When the removal of one surface atom as SiBr(g) on initially bare Si0.5Ge0.5(100), with buckled dimers (p(2×2)), after adsorbing 1.6 Br per nm² (1.23 nm² cell) is calculated with RPBE//r2SCAN+rVV10 (remark: not checked against measurements; an upper bound; one random arrangement of the alloy), the E$_{rem}$, lowest value among the sites found, any ligands sourced from the surface is 3.94 eV.

We ran r2SCAN+rVV10 on the removal of one surface atom as TaO(g) on initially bare cubic TaN(100), after replacing 2.6 N per nm² by O (0.77 nm² cell) (remark: not checked against measurements; a rebuilt layer, which a real surface needn't reach; an upper bound; r2SCAN+rVV10's magnetism here may be an artefact; the starting surface has a lower form) and found that its E$_{rem}$, lowest value among the sites found, any ligands sourced from the surface is 7.12 eV.